Calculated properties

1. CuC$_{6}$O$_{4}$N$_{6}$H$_{4}$ (space group C2/m, No. 12), (001) face: r2SCAN+rVV10 surface formation energy 0.25 J m-2
2. Tc$_{2}$FeSi (space group Pmn2$_{1}$, No. 31): r²SCAN ΔE$_{f}$ -0.16 eV/atom
3. ThMn$_{2}$Si$_{2}$ (space group I4/mmm, No. 139), (001) face: r²SCAN r2SCAN-calculated energy of nondissociative adsorption of H$_{2}$ -0.09 eV
4. Cr$_{3}$Ni$_{12}$Zn (space group P4/mmm, No. 123), (113) face: r²SCAN surface formation energy 2.34 J m-2
5. PbSe (lead monoselenide) (space group Cmcm, No. 63): QSGW lowest direct quasiparticle bandgap at the QSGW level 1.69 eV [lab value: PbSe (rocksalt, Fm-3m): smallest direct gap = 0.29 eV (300 K, direct)]
6. Ag$_{2}$CdGeTe$_{4}$ (space group I$\bar{4}$, No. 82), neutral Te-site vacancy, Te-rich regime: r²SCAN formation enthalpy 1.57 eV
7. Ba$_{2}$Pd$_{3}$In$_{5}$ (space group Ibam, No. 72), Li in an interstitial position: r²SCAN single-atom lithium binding energy in the host -0.25 eV, voltage for inserting one lithium atom -0.25 V, relaxation volume of one Li interstitial 10.7 Å3, net spin moment change of the simulation cell after inserting one lithium atom 0.00 μB
8. Gd3CuO6 (space group P-1), (012) surface: r2SCAN+U surface formation energy 1.16 J m-2